First-principles data

[DFT-r2SCAN] NbNi4Zn5 (space group P4/mmm): bare conduction-electron plasma energy Ep = 4.56 eV, lowest unscreened intraband plasma energy over electric-field directions = 3.97 eV, energy of the lowest plasmon mode = 15.40 eV, Q_LSP (−ε′/ε″) at 633 nm = 0.46, αs (opaque sample) = 37 %, light transmittance τv of a 10 nm layer = 34 %
[DFT-r2SCAN] TiVIr6 (space group P4/mmm): bare conduction-electron plasma energy Ep = 5.43 eV, αs (opaque sample) = 34 %, light transmittance τv of a 10 nm layer = 8 %, bandwidth of hyperbolic dispersion = 0.00 eV, mean interband ε″ (800–2500 nm) = 43